| crystal | symmetry | method | remark | formation energy from the elements [eV atom⁻¹] |
|---|---|---|---|---|
| TiRu3Al5 | Imm2 | LDA | doubtful: it includes the strain energy of another functional's geometry | -0.30 |
| PdPtCoTe6 | #149 | HSE06 | doubtful: it includes the strain energy of another functional's geometry | -0.39 |
| Ti2Rh2Co2ZnAl | #42 | SevenNet-l3i5 (machine-learned potential) | - | -0.65 |
| RbLi2SbCl6 | R-3 | SevenNet-l3i5 (machine-learned potential) | - | -1.52 |